DFT results

With DD-r2SCAN, we obtain for a substitutional Rh impurity at the Zr site (Rh$_{\mathrm{Zr}}$) in m-ZrO$_2$ (net spin 1 μB at charge -4 and 0 μB at charge -5, in a metastable form at charge -5) (remark: one charge is never the lowest (negative U); it has rearranged away from the named sites; a lower electronic state was found; such values missed their lab check) a vertical photoionization energy for electron emission from charge state -5 of 1.85 eV. With HISS, we obtain for Mn on Hf's site in monoclinic HfO2 (P21/c) (net spin 4 μB at charge +1 and 3 μB at charge 0) (remark: the spin is unsure; the host also self-traps holes; such values missed their lab check) a vertical absorption energy for exciting a valence band electron to the defect at charge +1 of 2.37 eV.